crystal & symmetry & case & theory & remark & transition level above the bulk valence band (0/-1, at the core) [eV] & transition level above the bulk valence band (+1/0, in the bulk) [eV] & transition level above the bulk valence band (0/-1, in the bulk) [eV] \\
\hline
AlN & P6$_{3}$mc, hexagonal & Ca substituting for Al at a mixed (a+c) threading dislocation, b = 1/3⟨11-23⟩, line direction [0001], slip plane (1-100), lowest-energy core found, one defect every 10.0 Å along the line & r2SCAN & not checked against measurements & 1.36 & 0.11 & 0.57 \\